Calculated properties

Formula  Space group  Case  Functional  Remark  Result
cobalt disilicide  Fm3̄m  H bound to the Co vacancy, H next to 2 Si  PBEsol on rescaled r2SCAN geometries  not checked against measurements  vacancy trapping energy of interstitial hydrogen neglecting zero-point energy (positive when trapping is favorable) 0.31 eV; H–vacancy binding energy (relative to interstitial H, positive for attraction, with r2SCAN ZPE correction) 0.35 eV
titanium tantalum nitride TiTaN₂  I4₁/amd  H bound to the Ti vacancy, H next to 1 N, host N displaced off the lattice sites  r2SCAN  not checked against measurements; the real crystal is probably full of vacancies, unlike this ideal one  vacancy trapping energy of interstitial hydrogen neglecting zero-point energy (positive when trapping is favorable) 1.07 eV; interstitial H–vacancy binding energy including zero-point energy (positive = attractive) 1.01 eV